* bixbyite indium sesquioxide, Zr-Zn pair (Zr_In–Zn_In), charge +1, spin 1/2, on the In site with 6 O at a mean 2.19 Å and the In site with 6 O at a mean 2.19 Å, about C1 symmetry, nucleus: In with 6 O at 2.12 to 2.26 Å, 2.26 Å from the atom with the most spin: DFT-HSE06 (remark: the isotropic part lacks core polarization) A(¹¹⁵In) principal value (smallest in magnitude) -57.6 MHz, principal ¹¹⁵In hyperfine coupling constant of intermediate magnitude -59.9 MHz, largest-magnitude principal value of the ¹¹⁵In hyperfine tensor -65.7 MHz